Calculated properties

We ran r²SCAN on Cd2Ba3Li5 (P4/mbm, no. 127) and found that its crystallographic density D_x is 3.32 g/cm³, its E_compound − E_competing phases is 22 meV per atom, its cohesive energy is 1.75 eV atom⁻¹ and its density of states at the Fermi level is 0.86 per eV per atom.